Calculated properties

With a mean-field microkinetic model on RPBE//rev-vdW-DF2 (worse than guessing on published processes), we obtain for thermal ALD of Ir on Ir(111) from IrF6, then Zn(C2H5)2 (doses: 10 Pa for 2 s then 100 Pa for 10 s, with 5 s purges) (remark: this model missed its lab check; etching, with solid C favoured; that may be false, as this functional puts deposition too far uphill; etching may be this functional's error) a net GPC (Ir, 400 °C) of -1.1 atoms/nm².